crystal; system; theory; remark; adsorption energy of the intact molecule, negative when bound [eV]
a-Si3N4 slab terminated by NH2 (4.3 nm⁻²) and NH (4.3 nm⁻²); triethylaluminium adsorbed, 1.16 nm² periodic slab model; r²SCAN+rVV10; "not checked against measurements; one patch of a glass that a learned potential made; the slab has a lower form"; -1.80
a-SiO2 in the dried state (surface concentration of free OH: 1.4/nm²) with Si sites that are strained and exposed; Si2H6 adsorbed, 1.45 nm² periodic slab model; optB88-vdW//r²SCAN+rVV10; "not checked against measurements; a lower, reacted state exists; one patch of a glass that a learned potential made; the slab has a lower form"; -0.68
bare Ru(0001); "tetrakis(dimethylamido)hafnium adsorbed on a full inhibitor layer of isopropanol (bound by iPrOH → C3H7O* + ½ H2; 3.8 per nm²), 1.57 nm² cell"; rev-vdW-DF2//r²SCAN+rVV10; not checked against measurements; -0.50
clean C54-TiSi2(001); "MoO2Cl2 adsorbed on a full inhibitor layer of acetylacetone (enol) (bound by Hacac → C5H7O2* + H*; 2.6 per nm²), less one molecule per cell,, 1.57 nm² periodic slab model"; optB88-vdW//r²SCAN+rVV10; "not checked against measurements; the slab has a lower form"; -4.12
bare TiN(100); butyl(dimethylamino)dimethylsilane adsorbed, 1.16 nm² cell; RPBE//r²SCAN+rVV10; "not checked against measurements; crowded by its periodic images"; 0.93
bare Cu(111) slab; "bis(cyclopentadienyl)ruthenium adsorbed on a full inhibitor layer of acetylacetone (enol) (bound by Hacac → C5H7O2* + ½ H2; 2.7 per nm²), less one molecule per cell,, 1.48 nm² periodic slab model"; r²SCAN+rVV10; not checked against measurements; -1.02
amorphous Al2O3 with 7.2 OH per nm²; "MoO2Cl2 adsorbed on a full inhibitor layer of benzotriazole (bound by benzotriazole + OH* → C6H4N3* + H2O; 3.6 per nm²), less one molecule per cell,, 1.11 nm² cell"; HSE06-D3(BJ)//r²SCAN+rVV10; "not checked against measurements; includes a rearrangement of the surface; one patch of a glass that a learned potential made; the slab has a lower form"; -1.39
hydroxylated m-ZrO2(-111) surface (4.5 bridging OH/nm²); "MoO2Cl2 adsorbed on a full inhibitor layer of acetylacetone (enol) (bound by Hacac + OH* → C5H7O2* + H2O; 3.0 per nm²), less one molecule per cell,, 1.33 nm² periodic slab model"; rev-vdW-DF2//r²SCAN+rVV10; "not checked against measurements; the reference layer relaxed to a lower form"; -1.08
a-HfO2 slab with 6.7 surface OH per nm²; "tetrakis(dimethylamido)hafnium adsorbed on a full inhibitor layer of ethanol (bound by EtOH + OH* → C2H5O* + H2O; 5.9 per nm²), less one molecule per cell,, 1.19 nm² periodic slab model"; rev-vdW-DF2//r²SCAN+rVV10; "not checked against measurements; one patch of a glass that a learned potential made"; -0.70
bare Ir(111); HfCl4 adsorbed, 1.02 nm² cell; RPBE//r²SCAN+rVV10; not checked against measurements; 0.09
bare Mo(110) slab; "MoCl5 adsorbed on a full inhibitor layer of (dimethylamino)trimethylsilane (bound by SiMe3(NMe2) → SiC5H14N* + ½ H2; 2.0 per nm²), 1.54 nm² periodic slab model"; r²SCAN+rVV10; "not checked against measurements; the inhibitors move aside, over an unknown barrier"; -3.88
amorphous MoO3 slab with a surface OH density of 4.1 per nm², modeling the native oxide on molybdenum; tetrakis(dimethylamido)molybdenum adsorbed, 1.46 nm² periodic slab model; r²SCAN+rVV10; "not checked against measurements; one patch of a glass that a learned potential made"; -3.56
a-Ta2O5 slab with 4.7 surface OH per nm²; "HfCl4 adsorbed on a full inhibitor layer of butanethiol (bound by BuSH + OH* → C4H9S* + H2O; 3.1 per nm²), 1.27 nm² periodic slab model"; rev-vdW-DF2//r²SCAN+rVV10; "not checked against measurements; one patch of a glass that a learned potential made; the slab has a lower form"; -1.17
bare W(110) slab; "tetrakis(dimethylamido)hafnium adsorbed on a full inhibitor layer of ethanol (bound by EtOH → C2H5O* + ½ H2; 6.7 per nm²), 1.48 nm² periodic slab model"; optB88-vdW//r²SCAN+rVV10; not checked against measurements; -0.92
amorphous TiO2 with 4.1 OH per nm²; "MoO2Cl2 adsorbed on a full inhibitor layer of ethanol (bound by EtOH + OH* → C2H5O* + H2O; 4.1 per nm²), less one molecule per cell,, 1.46 nm² cell"; optB88-vdW//r²SCAN+rVV10; "not checked against measurements; one patch of a glass that a learned potential made"; -1.41